| Crystal | System | Theory | Remark | Thermochemical threshold at 0 K [eV] |
|---|---|---|---|---|
| reaction SiH2Cl2(g) + e⁻ → SiHCl2⁺(g) + H⁻(g) + e⁻ | - | CCSD(T)//ωB97X-D3(BJ) | not checked against measurements | 10.97 |
| appearance of F⁺ from gaseous PF2Cl under electron impact (co-products: PFCl + 2 e⁻) | - | ωB97M-V//ωB97X-D3(BJ) | not checked against measurements | 22.78 |
| dissociative electron attachment to gas-phase SnH2(CO) yielding SnH(CO)⁻ + H | - | CCSD(T)//ωB97X-D3(BJ) | not checked against measurements | 1.31 |
| dissociative electron capture by gaseous SiF3(OSiH3) to form the SiF3⁻ anion and neutral SiH3O | - | CCSD(T)//ωB97X-D3(BJ) | not checked against measurements | 3.92 |
| gas-phase dissociative ionization e⁻ + HfCl4(py) → HfCl3(py) + Cl⁺ + 2 e⁻ | py: pyridine | ωB97M-V//ωB97X-D3(BJ) | not checked against measurements | 17.78 |
| gas-phase dissociative ionization e⁻ + AlMe(OiPr) → Al(OiPr) + CH3⁺ + 2 e⁻ | - | ωB97M-V//ωB97X-D3(BJ) | not checked against measurements | 10.98 |
| Mo⁻ + O2CH channel in DEA to Mo(O2CH) in the gas phase | - | r²SCAN-D4//ωB97X-D3(BJ) | not checked against measurements | 3.08 |
| the gas-phase dissociative electron attachment e⁻ + Au(PMe3) → Au⁻ + PMe3 | - | CCSD(T)//ωB97X-D3(BJ) | not checked against measurements | -0.89 |